Computed values

## orthorhombic Sr<sub>2</sub>Ga<sub>3</sub> in Fdd2, (100) slab, 15.6-Å-thick slab
PET-OMat-S (machine-learned potential) results
surface energy: 0.53 J/m²

## HfZr2TiN4 in P-6m2, (11-20) surface, 7.7 Å film
r2SCAN results
surface energy: 2.56 J/m²

## orthorhombic PdNi<sub>2</sub>P in Cmcm, (001) slab, 9.7-Å-thick slab
HSE06 results
remark: doubtful: it includes the strain energy of another functional's geometry
surface energy: 1.89 J/m²

## Ga4NAs2Sb in I-42m, (100) surface, 8.3 Å film
PET-OMat-S+D3(BJ) (machine-learned potential) results
remark: doubtful: the cells may differ in a second way, such as a distortion that only some of them made, so their differences needn't come from the stated change
surface energy: 1.12 J/m²

## rock-salt scandium monoselenide, (110) slab, 15.3-Å-thick slab
HISS results
remark: doubtful: it includes the strain energy of another functional's geometry
surface energy: 0.83 J/m²

## HfZr5In4 in P4/mmm, (110) surface, 6.6 Å film
HSE06 results
remark: doubtful: it includes the strain energy of another functional's geometry
surface energy: 1.52 J/m²

## tetragonal Ba<sub>5</sub>Sr<sub>4</sub> in I4/mmm, (100) slab, 7.2-Å-thick slab
HSE06 results
remark: doubtful: it includes the strain energy of another functional's geometry
surface energy: 0.32 J/m²

## tetragonal Nb<sub>3</sub>Ge<sub>2</sub> in P4/mbm, (100) slab, 3.4-Å-thick slab
r2SCAN+D3(BJ) results
surface energy: 2.70 J/m²

## rhombohedral Sc<sub>4</sub>RhInGa<sub>2</sub> in R-3m, (11-20) slab, 11.8-Å-thick slab
r2SCAN+rVV10+SOC results
remark: doubtful: it includes the strain energy of another functional's geometry
surface energy: 1.31 J/m²

## Zr2Ta2MoC5 in Imm2, (010) surface, 6.8 Å film
PBEsol results
surface energy: 1.65 J/m²

## RbK₂OsO₄ in I4̄m2, (100) facet, 15.8 Å slab
rMS-RPBEl results
remark: doubtful: it includes the strain energy of another functional's geometry
surface energy: 0.38 J/m²

## Ti2WCu4Al in P21/m, (010) surface, 5.0 Å film
PBEsol results
surface energy: 2.16 J/m²

## fcc nickel, (110) slab, 4.9-Å-thick slab
r2SCAN results
remark: doubtful: it includes the strain energy of another functional's geometry
surface energy: 2.55 J/m²
experiment: Ni (Fm-3m): mean surface energy = 2.385 J/m² (high temperature, printed temperature unit doubtful)

## Zr3Cr2N5 in C2/m, (100) surface, 13.1 Å film
PET-OMat-S (machine-learned potential) results
surface energy: 1.80 J/m²

## Zr3Pd5 in P4/mmm, (110) surface, 9.7 Å film
HSE06 results
remark: doubtful: it includes the strain energy of another functional's geometry
surface energy: 1.54 J/m²

## tetragonal ScZrTiAl in P4/nmm, (100) slab, 8.3-Å-thick slab
MS1 results
remark: doubtful: it includes the strain energy of another functional's geometry
surface energy: 1.58 J/m²

## tetragonal Sc<sub>2</sub>NbSi<sub>2</sub> in P4/mbm, (100) slab, 13.7-Å-thick slab
PBEsol results
surface energy: 2.34 J/m²

## tetragonal Cs<sub>3</sub>ReO<sub>4</sub> in I-42m, (100) slab, 16.8-Å-thick slab
PBEsol results
surface energy: 0.28 J/m²

## rhombohedral ordered Sn<sub>0.4</sub>Ge<sub>0.6</sub>Se<sub>0.4</sub>Te<sub>0.6</sub> in R3m, (11-20) slab, 6.3-Å-thick slab
SCAN results
remark: doubtful: it includes the strain energy of another functional's geometry
surface energy: 0.36 J/m²

## orthorhombic Pt<sub>3</sub>Ni in Pmmm, (110) slab, 4.4-Å-thick slab
r2SCAN results
surface energy: 1.74 J/m²

## orthorhombic TiCo in Pnma, (010) slab, 8.1-Å-thick slab
PBEsol results
remark: doubtful: this method may have relaxed the cell to another structure than the given one
surface energy: 2.58 J/m²

## NiAl6 in R-3, (11-20) surface, 11.0 Å film
EAM (force field) results
surface energy: 1.15 J/m²

## rhombohedral KBiSTe in R3m, (11-20) slab, 4.3-Å-thick slab
PET-OMAD-S (machine-learned potential) results
surface energy: 0.22 J/m²

## tetragonal CaMnIrGe<sub>2</sub> in I-4m2, (100) slab, 4.0-Å-thick slab
r2SCAN+rVV10 results
surface energy: 1.41 J/m²

## tetragonal sodium chromate(VI) in I-42m, (100) slab, 8.3-Å-thick slab
HSE12s results
remark: doubtful: it includes the strain energy of another functional's geometry
surface energy: 0.30 J/m²

## monoclinic ordered InP<sub>0.8</sub>Sb<sub>0.2</sub> in Cm, (010) slab, 8.5-Å-thick slab
MS-B86bl results
remark: doubtful: it includes the strain energy of another functional's geometry
surface energy: 0.46 J/m²

## tetragonal CoNi<sub>3</sub> in P4/mmm, (110) slab, 5.2-Å-thick slab
r2SCAN results
remark: doubtful: it includes the strain energy of another functional's geometry
surface energy: 2.54 J/m²

## MgLaPd2 in R-3m, (11-20) surface, 9.0 Å film
optB88-vdW results
remark: doubtful: it includes the strain energy of another functional's geometry
surface energy: 1.27 J/m²

## tetragonal Rb<sub>2</sub>NaMnF<sub>6</sub> in I4/mmm, (100) slab, 11.7-Å-thick slab
LDA+U results
remark: doubtful: it includes the strain energy of another functional's geometry
surface energy: 0.53 J/m²

## tetragonal CoPtNi<sub>2</sub>Al<sub>4</sub> in P4mm, (110) slab, 10.2-Å-thick slab
PBEsol results
surface energy: 1.77 J/m²

## tetragonal BaMg<sub>2</sub>AuAg in I4mm, (100) slab, 8.9-Å-thick slab
HSE06 results
remark: doubtful: it includes the strain energy of another functional's geometry
surface energy: 0.67 J/m²

## RuPdGa2 in P4/mmm, (110) surface, 8.6 Å film
HSEsol results
remark: doubtful: it includes the strain energy of another functional's geometry
surface energy: 1.72 J/m²